Simulation summary

[r²SCAN] monoclinic Ni3Au2CuSn2 (space group Pm): calculated band gap = 0.0 eV
[GGA-PBEsol] tetragonal TaPd2Au (space group I4/mmm): calculated band gap = 0.0 eV
[PBEsol+DMFT] B2 FeRh: calculated band gap = 0.0 eV
[SCAN] hexagonal Na2TaVS4 (space group P-62m): calculated band gap = 0.4 eV
[r²SCAN50] SrNa2S2 (space group P-3m1), on the lattice of SrAg2S2: calculated band gap = 7.0 eV
[TPSSh] tetragonal MgIn2Se4 (space group P-42m): calculated band gap = 1.9 eV
[HISS] orthorhombic YGeSi (space group Cmcm): calculated band gap = 0.0 eV
[LDA] tetragonal ZrAu4 (space group I4/m): calculated band gap = 0.0 eV
[HSE] tetragonal NaBaAgHfS4 (space group I-4): calculated band gap = 3.0 eV
[DD-PBE0] B8 BaO, at a pressure of 16 GPa: calculated band gap = 4.0 eV; vs observed: BaO (Fm-3m) at ambient pressure: band gap = 4.2 eV (single crystal)
[r²SCAN+D3(BJ)] monoclinic Sn3Si2GeN8 (space group Cm), at a pressure of 10 GPa: calculated band gap = 1.9 eV
[HSE03] LaTaN2O (space group Fmmm), -3% uniaxial strain along [100]: calculated band gap = 1.4 eV; vs observed: unstrained LaTaN2O (phase not stated): optical gap = 2.0 eV (powder, diffuse reflectance onset)
[GGA-PBEsol] tetragonal Mg2GeO4 (space group I-42d): calculated band gap = 3.3 eV; vs observed: Mg2GeO4 (spinel, Fd-3m): optical gap = 5.1 eV (film, spectroscopic ellipsometry)
[BEEF-vdW] tetragonal ZrMnGe (space group I4/mmm): calculated band gap = 0.0 eV
[r²SCAN+D3(BJ)] monoclinic GaSeBr7 (space group Pc), ε_[100] = -1%, uniaxial: calculated band gap = 2.4 eV
[rMS-RPBEl] rhombohedral Zr2Ta3Cr (space group R-3m), ε_[1-100] = +2.4%, uniaxial: calculated band gap = 0.0 eV